## LiB6C (Amm2), neutral B vacancy (site 3 of 5), 64-atom cell
r²SCAN results
remark: doubtful
net spin magnetic moment per cell: 0.333 μ_B
highest spin magnetic moment among all atomic sites: 0.029 μ_B

## lutetia (Lu₂O₃) (R-3c, rhombohedral), (0001) surface plane, 9.8-Å-thick slab
HSE06 results
ionization potential (IP): 4.3 eV

## Ca-Hf-Ir compound Ca₂HfIr₃ (P6₃/mmc, hexagonal)
PBEsol results
theoretical bandgap: 0.0 eV

## Pt-Cu compound Pt₇Cu (Fm-3m, cubic), hafnium substitutional on platinum (next to 12 Pt), 1/28 substitution
TASK results
density of states within about 0.4 eV of the Fermi energy: 0.966 states/eV per atom

## TaW3Mo4 (Immm), (010) surface, 8.9 Å film
PBEsol results
theoretical bandgap: 0.0 eV

## Mn-Fe-Co compound Mn₂FeCo, (11-20)-oriented slab, t ≈ 7 Å, outermost Mn atoms replaced with Ti
PBEsol results
remark: doubtful
work function Φ: 3.8 eV

## Cr-Au compound CrAu₄ (I4/m, tetragonal)
PBEsol results
volume: 16 Å³/atom

## Sc-Zn-Al compound Sc₃Zn₉Al₂ (C2/m, monoclinic)
r2SCAN+rVV10+SOC results
density of states within about 0.4 eV of the Fermi energy: 0.410 states/eV per atom